DFT results

| formula | space group | method | volume [Å³/atom] |
|---|---|---|---|
| triclinic Pt2Se3Te | P1, #1 | rVV10 | 23.0 |
| tetragonal WRh2Al intermetallic | P4/mmm, #123 | MS-PBEl | 13.9 |